With r2SCAN+rVV10, we obtain for the band of the symmetric C-H stretch of CH3 bonded to Si (2 modes per cell) at the reacting site after the step O-H* + SiMe3(NC4H8) → O-SiMe2(NC4H8)* + CH4 on amorphous SiO2 with 4.1 OH per nm² (1.5 nm² cell) (remark: one small patch, and a learned potential made the glass; the product may have lower forms) a mean bond length ⟨r⟩ of the stretching bonds of 1.094 Å and a Cartesian harmonic force constant k coupling the two atoms along their bond of 30.1 eV/Å².